Calculated properties

Task: estimate the r2SCAN+rVV10 result for cubic ordered Ga<sub>0.25</sub>Al<sub>0.75</sub> (Pm-3m, No. 221).
Answer: ρ 3.90 g/cc, energy above the convex hull of competing phases 52 meV atom⁻¹, cohesion energy 3.51 eV per atom and total density of states (TDOS) at E<sub>F</sub> 0.42 per eV per atom

Q: What does DFT-r2SCAN give for BaMg4Si2 (Cmmm)?
A: The ρ is 2.91 g/cc, the energy above the convex hull of competing phases is 35 meV atom⁻¹, the cohesion energy is 2.87 eV per atom and the total density of states (TDOS) at E<sub>F</sub> is 0.28 per eV per atom.

Q: What does DFT-r2SCAN give for trigonal NaGeSbTe<sub>3</sub> (P3m1, No. 156)?
A: The ρ is 5.49 g/cc, the energy above the convex hull of competing phases is 34 meV atom⁻¹ and the cohesion energy is 2.74 eV per atom.
Experimentally, Ge0.5Na0.5Sb0.5Te1.5 (alloy, cubic, Fm-3m) has a density of 5.64 g/cm³ (X-ray density, metastable, quenched).

Task: estimate the r2SCAN+rVV10 result for body-centered cubic V.
Answer: ρ 6.43 g/cc, energy above the convex hull of competing phases 0 meV atom⁻¹, cohesion energy 4.93 eV per atom and total density of states (TDOS) at E<sub>F</sub> 1.65 per eV per atom
In experiments on it, the density is 6110 kg/m³ (cubic, 298 K) and the cohesive energy is 510 kJ/mol.